DFT results

With PBE+D3(BJ), we obtain for ZnSnO2 (space group P4mm) a hole mass (harmonic mean over directions) of 1.166 m_e.